Formula & Space group & System & Method & Remark & Lowest Γ-point phonon frequency excluding acoustic modes (imaginary reported as negative) [cm^-1] \\
\hline
half-Heusler HfIrAs & F-43m & - & PBEsol & - & 175.6 \\
white P & P-1, No. 2 & at 1 GPa & PET-MAD-S 1.6+D3(BJ) (machine-learned potential) & - & 22.91 \\
stannite Cu2HgGeS4 & I-42m, No. 121 & +0.5% biaxial strain in the (110) plane & PET-OMAD-S (machine-learned potential) & - & 43.08 \\
cubic CaZrF6 & Fm-3m, No. 225 & - & PET-MAD-S 1.6 (machine-learned potential) & - & 25.21 \\
KAu2PSe4 & I222, No. 23 & at 6 GPa & SevenNet-l3i5 (machine-learned potential) & doubtful: it relaxed to a cell whose proportions differ from the given one's by over 8% & -35.94 \\
Ga2Al2As3Sb & Fmm2, No. 42 & - & PBEsol & - & 72.08 \\
CsRbNa2S2 & P4mm, No. 99 & - & r²SCAN & - & 58.43 \\
MgCdZn3Se5 & R3m & - & PBEsol & - & 28.00 \\